At the r2SCAN level, monoclinic NbV3N5 [Cm] shows a mean distance from Nb to its 6 nearest neighbours of 2.089 Å and a mean distance from V to its 6 nearest neighbours of 2.059 Å.